Calculated properties

r²SCAN predicts that La5Ni2Ag [I4/mcm] has a closest Ni–Ni contact distance of 2.72 Å, a shortest La–Ni distance of 2.93 Å and a shortest La–Ag distance of 3.38 Å.

r²SCAN+rVV10 predicts that C10H10ClNO [P21] has a shortest H–O distance of 1.01 Å, a shortest C–H distance of 1.08 Å, a shortest C–N distance of 1.33 Å, a shortest C–O distance of 1.34 Å, a closest C–C contact distance of 1.37 Å and a shortest H–Cl distance of 1.93 Å.

r²SCAN predicts that Cu6TiNbSe8 [P-42m] has a shortest Ti–Se distance of 2.41 Å, a shortest Cu–Se distance of 2.43 Å and a shortest Nb–Se distance of 2.44 Å.

r²SCAN predicts that FeCo5Ga2 [I4/mmm] has a closest Co–Co contact distance of 2.43 Å, a shortest Fe–Co distance of 2.43 Å and a shortest Co–Ga distance of 2.51 Å.

r²SCAN+U predicts that orthorhombic Rb2VO(P2O7) [P2_12_12_1] has a shortest P–O distance of 1.49 Å, a shortest V–O distance of 1.60 Å and a shortest Rb–O distance of 2.80 Å.

r²SCAN gives monoclinic ordered Sc3CSe1.5S0.5 [C2/m] a shortest Sc–C distance of 2.36 Å, a shortest Sc–S distance of 2.57 Å and a shortest Sc–Se distance of 2.64 Å.

r²SCAN+rVV10 gives monoclinic C9H13N3O5 [P2_1] a shortest H–O distance of 0.99 Å, a shortest C–H distance of 1.08 Å, a closest N–N contact distance of 1.31 Å, a shortest C–N distance of 1.35 Å and a shortest C–O distance of 1.40 Å.

r²SCAN gives tetragonal Hf2PdZn [P4/mmm] a shortest Hf–Zn distance of 2.85 Å and a shortest Hf–Pd distance of 2.86 Å.

r²SCAN predicts that La2MnN4 [Pnma] has a shortest Mn–N distance of 1.69 Å and a shortest La–N distance of 2.46 Å.

r²SCAN predicts that rhombohedral Pt2ZnGa4 [R-3m] has a shortest Pt–Zn distance of 2.53 Å and a shortest Pt–Ga distance of 2.54 Å.

r²SCAN gives tetragonal Sr5Ga [P4/mmm] a shortest Sr–Ga distance of 3.39 Å and a closest Sr–Sr contact distance of 3.74 Å.

r²SCAN+rVV10 gives orthorhombic Cs2CoVS4 [Fddd] a shortest V–S distance of 2.19 Å, a shortest Co–S distance of 2.23 Å and a shortest Cs–S distance of 3.52 Å.

r²SCAN gives Sc4Zr2S9 [P-3c1] a shortest Sc–S distance of 2.55 Å and a shortest Zr–S distance of 2.59 Å.

r²SCAN predicts that tetragonal Y5P4S [I4/m] has a shortest Y–P distance of 2.80 Å and a shortest Y–S distance of 2.82 Å.

r²SCAN gives rhombohedral ScMg8Au6 [R-3] a shortest Mg–Au distance of 2.74 Å and a shortest Sc–Au distance of 2.80 Å.

r²SCAN+rVV10 gives monoclinic C12H8CuI2N2O4 [P2_1/c] a shortest H–C distance of 1.08 Å, a shortest C–O distance of 1.25 Å, a shortest N–C distance of 1.34 Å, a closest C–C contact distance of 1.38 Å, a shortest N–Cu distance of 1.96 Å and a closest I–I contact distance of 2.72 Å.